Calculated properties

| Compound | System | Method | Remark | Result |
|---|---|---|---|---|
| clean Al(100) surface after uptake of 3.1 I atoms/nm² | in-plane supercell area: 1.27 nm2 | r2SCAN+rVV10 | a rebuilt layer, which a real surface needn't reach | initial-state mean Bader charge of the surface aluminum atoms that go on to bond 1 added I 0.00 e; mean Bader charge of surface Al bonded to 1 added I, after modification 0.24 e; mean interatomic distance, prior to modification, along the Al–Al back bonds that stay intact, for surface Al binding 1 added I 2.841 Å; average backbond length to Al after the modification for surface Al bound to 1 of the added I (intact backbonds only) 2.807 Å |
| OH/H2O-terminated AlN(0001) (3:1, one ligand on every top Al) after HF adsorption at 2.0 nm⁻² | in-plane supercell area: 1.00 nm2 | r2SCAN+rVV10 | a rebuilt layer, which a real surface needn't reach; the polar slab has an unscreened field; the starting surface has a lower form | mean Bader charge on the unmodified surface, lifted Al bonded to 1 added F 2.52 e; mean q_Bader(Al) after modification, lifted surface Al bonded to 1 added F atoms 2.61 e |